DFT results

* PtAuSn2 (P-3m1): r²SCAN ΔHf -0.36 eV per atom
* PdZr2S4 (Cm): r²SCAN ΔHf -1.53 eV per atom
* KNpCl5 (C2/c): r²SCAN+rVV10 ΔHf -2.22 eV per atom
* RbIrO4 (C2/c): r²SCAN ΔHf -0.98 eV per atom
* EuSn(PO4)2 (C2/m): r²SCAN ΔHf -2.54 eV per atom
* Sr3Rh6Bi5 (Pmmn): r²SCAN ΔHf -0.47 eV per atom
* Na2SrUTe4 (I-4m2): r²SCAN+rVV10 ΔHf -1.30 eV per atom
* VAuGa (P21/m): r²SCAN ΔHf -0.23 eV per atom
* BeIBr (Ima2): r²SCAN+rVV10 ΔHf -0.88 eV per atom
* KLiPuCl6 (P-31c): r²SCAN+rVV10 ΔHf -2.19 eV per atom
* C17H12N2O (P-1): r²SCAN+rVV10 ΔHf 0.04 eV per atom
* Pd5Cu2Zn2 (Cm): r²SCAN ΔHf -0.29 eV per atom
* YSc2CBi (P4/mmm): r²SCAN ΔHf -0.72 eV per atom
* Hf3NbC2As2 (P3m1): r²SCAN ΔHf -1.02 eV per atom
* HfVMn (Imma): r²SCAN ΔHf -0.19 eV per atom
* RbAmO2 (P63/mmc): r²SCAN ΔHf -2.54 eV per atom
* SrCa2Au4 (Immm): r²SCAN ΔHf -0.84 eV per atom
* Pb2PaBr8 (C2/m): r²SCAN+rVV10 ΔHf -1.26 eV per atom
* Ba2Au6Ge (P-3m1): r²SCAN ΔHf -0.51 eV per atom
* Tl2MoO2F4 (Ama2): r²SCAN ΔHf -2.27 eV per atom
* Rh6In3Sn2B2 (P-62m): r²SCAN ΔHf -0.48 eV per atom
* SrGa (Pnma): r²SCAN ΔHf -0.47 eV per atom
* Fr2PtP2 (Cmcm): r²SCAN+rVV10 ΔHf -0.63 eV per atom
* Li3Tl2Br5 (C2/m): r²SCAN+rVV10 ΔHf -1.41 eV per atom
* Sc5Mg2Ag2Zn (P4/mbm): r²SCAN ΔHf -0.12 eV per atom
* CuAgSb (F-43m): r²SCAN ΔHf 0.04 eV per atom
* La2Ce2O7 (Fd-3m): r²SCAN ΔHf -3.69 eV per atom
* MgV2Co3Sb3 (Cc): r²SCAN ΔHf -0.29 eV per atom
* Mg2Au2In (P4/mbm): r²SCAN ΔHf -0.49 eV per atom
* Co2NiRh5 (I4/mmm): r²SCAN ΔHf 0.03 eV per atom
* Ba2ZnGeN (P21/m): r²SCAN+rVV10 ΔHf -0.60 eV per atom
* TiVPt14 (P4/mmm): r²SCAN ΔHf -0.40 eV per atom